First-principles data

We ran PET-OMAD-S (machine-learned potential) on MgZnGe2O6 (R3, No. 146) and found that its minimum optical phonon frequency ω_min at the Γ point (imaginary modes negative) is 130.6 cm^-1. We ran SevenNet-l3i5 (machine-learned potential) on RuTiCN (P3m1, No. 156) and found that its E_form is -0.4 eV per atom. When MnCoPd6 (P4/mmm, No. 123) is calculated with MACE-MPA-0 (machine-learned potential), the E_form is -0.1 eV per atom. When Hg5S3SeTe (Imm2, No. 44) is calculated with Stillinger-Weber (force field), the Hill-averaged shear modulus G_H is 19.10 GPa, the polycrystalline Young's modulus (Hill) is 51.59 GPa, the Poisson's ratio (Voigt–Reuss–Hill average) is 0.350, the longitudinal wave velocity of the polycrystalline aggregate is 3.226 km s⁻¹, the shear sound speed (polycrystalline) is 1.549 km s⁻¹ and the Θ_D (elastic) is 172.3 K. We ran DFT-r2SCAN on ScNiBi (F-43m, No. 216) (on the lattice of ScNiSb) and found that its Hill-averaged shear modulus G_H is 71.22 GPa, its polycrystalline Young's modulus (Hill) is 180.8 GPa, its c11 is 237.3 GPa, its c12 is 77.61 GPa and its c44 is 65.98 GPa. When CdGeN2 (P-6m2) is calculated with rev-vdW-DF2, the cell volume per atom is 16 A^3/atom. When Ta4TiN5 (P-6m2) is calculated with DFT-PBEsol, the cell volume per atom is 10 A^3/atom. We ran DFT-PBEsol on TiSiC2 (R3m) and found that its E_form is -0.1 eV per atom. We ran EAM (force field) on hcp Au (P63/mmc) and found that its minimum optical phonon frequency ω_min at the Γ point (imaginary modes negative) is 49.36 cm^-1. When W3MoTe8 (P-6m2) is calculated with DFT (LDA), the electron effective mass m* is 0.40 m_e. We ran DFT (LDA) on CuIn2 (Cmmm, No. 65) and found that its electronic DOS in a window of about ±0.2 eV centered on the Fermi energy is 0.335 states/eV per atom. We ran DFT-PBEsol on Na4Au2SbAs (Amm2) (+0.75% biaxial strain in the (100) plane) (remark: doubtful) and found that its electron effective mass m* is 0.12 m_e.